Computed values

Q: What does PBEsol give for CdBr3 in C2?
A: The formation energy is -0.8 eV per atom.

Task: estimate the PBEsol+SOC result for Mg3FeO4 in Pm-3m, cubic (remark: not the ground state).
Answer: largest spin moment on one atom 3.329 μB and largest orbital moment on one atom, in size 0.231 μB

Task: estimate the PBEsol result for Ag4Sn2S2Te3Se in P1.
Answer: transverse speed of sound in a polycrystal 1.490 km/s and elastic Debye temperature 164.5 K

Q: What does MACE-MPA-0+D3(BJ) (machine-learned potential) give for Bi2SO6 in C2/c, monoclinic?
A: The bulk modulus is 133 GPa.

Task: estimate the PBEsol result for CoPt4Ni in P4/mmm, tetragonal (+1.5% axial strain in the [100] direction).
Answer: volume 14 Å³ per atom

Task: estimate the PBEsol on HSE06 bands + SOC result for YScIn2N4 in P4mm, tetragonal (remark: doubtful).
Answer: electron mobility at 300 K (mean over directions) 142.2 cm²/(V s), electron mobility at 300 K (in the basal plane) 213.2 cm²/(V s), electron mobility at 300 K (along c) 0.001 cm²/(V s) and electron mobility at 300 K (across the stress, on average) 213.2 cm²/(V s)

Q: What does PBEsol give for YZrAl4 in F-43m, cubic?
A: The formation energy is -0.5 eV per atom.

Q: What does r2SCAN give for CoNi2Ga3 in P4/mmm, tetragonal (pressurized to 6 GPa)?
A: The change in volume is -2.999 %.